Simulation summary

monoclinic HfO2(-111) with a hydroxylated surface of 2.3 μ1-OH and 2.3 bridging OH per nm², onto which 0.8 HF per nm² were added, recoil ejection of F from the surface, PKA: F with 1 F–Hf bond to the surface, depth from topmost atom: 0.16 Å, direction: outward normal, cell: 1.31 nm², temperature: 0 K; PBEsol on r²SCAN geometries (remark: not checked against measurements); frozen-geometry removal energy E_rem of neutral F 7.45 eV
β-Si3N4(10-10), initially bare, with 2 N replaced by 3 O at 6.0 per nm², recoil ejection of SiO3 from the surface, SiO3 with its shared ligands kicked outward normal to the surface, its Si bonded to 1 surface O atoms and its O atoms making 3 bonds to surface Si, Si 2.42 Å under the uppermost atom, 1.32 nm², 0 K; DFT (r2SCAN) (remark: not checked against measurements); unrelaxed removal energy of neutral SiO3 (all atoms fixed) 20.98 eV
F-Si(100)(2×1) with one Si-F bond on each dimer atom, recoil ejection of Si from the surface, θ = 0° kick along the outward normal to Si, anchored by 4 Si-Si bonds, 2.71 Å below the highest atom, 1.18 nm² cell, 0 K; RPBE on r²SCAN geometries (remark: the same calculation in r2SCAN missed its lab check on differences between elements' cohesive energies); frozen-geometry removal energy E_rem of neutral Si 8.18 eV
initially bare Al(110), then modified (added F: 2.2 per nm²), recoil ejection of F from the surface, kick along the outward normal to the F atom, which has 1 F-Al bond to the surface and is outermost, 0.90 nm² cell at 0 K; PBEsol on r²SCAN geometries (remark: the same calculation in r2SCAN missed its lab check on differences between elements' cohesive energies); frozen-geometry removal energy E_rem of neutral F 5.71 eV
(111)-oriented copper with 4.6 × 10¹⁴ oxygen atoms/cm² added to its bare surface, recoil ejection of CuO from the surface, kick along the outward normal to the group CuO as a whole with ligands that it shared with its neighbours, which has 9 Cu-Cu and 2 O-Cu bonds to the surface and whose Cu lies 1.10 Å below the highest atom, 0.66 nm² cell at 0 K; r²SCAN+rVV10 on r²SCAN geometries (remark: the same calculation in r2SCAN missed its lab check on differences between elements' cohesive energies); unrelaxed removal energy of neutral CuO (all atoms fixed) 6.72 eV
Si0.5Ge0.5(100)-(2×1), with one H on each dimer atom, then modified (added HF: 3.3 per nm²), recoil ejection of H from the surface, kick along the outward normal to the H atom, which has 1 H-Ge bond to the surface and lies 1.79 Å below the highest atom, 1.22 nm² cell at 0 K; HSE06 on r²SCAN geometries (remark: not checked against measurements); frozen-geometry removal energy E_rem of neutral H 3.17 eV
α-cristobalite SiO2(101) with 4.9 F per nm², then modified (O replaced by 2 F: 0.6 per nm²), recoil ejection of SiF2 from the surface, COM kick to SiF2 along the outward normal, 2 Si-O bonds to slab, group's Si at depth 1.00 Å from topmost atom, A_cell = 1.63 nm², T = 0 K; HSE06 on r²SCAN geometries (remark: not checked against measurements); unrelaxed removal energy of neutral SiF2 (all atoms fixed) 10.31 eV
rearranged amorphous InGaZnO4 with OH, then modified by replacing OH with Cl (3.4 per nm²), recoil ejection of Zn from the surface, Zn kicked along the outward surface normal, bonded by 3 Zn-O and 1 Zn-Cl bonds, 1.79 Å beneath the topmost atom, 1.16 nm² supercell, T = 0 K; r²SCAN+rVV10 on r²SCAN geometries (remark: not checked against measurements; a learned potential made the glass); frozen-geometry removal energy E_rem of neutral Zn 7.89 eV
initially bare Ge(100), with buckled dimers (p(2×2)), then modified (added F: 15.6 per nm²), recoil ejection of GeF3 from the surface, kick along the outward normal to the group GeF3 as a whole, which has 1 Ge-Ge bond to the surface and whose Ge lies 1.12 Å below the highest atom, 1.28 nm² cell at 0 K; DFT (r2SCAN) (remark: this method missed its lab check on differences between elements' cohesive energies); unrelaxed removal energy of neutral GeF3 (all atoms fixed) 2.85 eV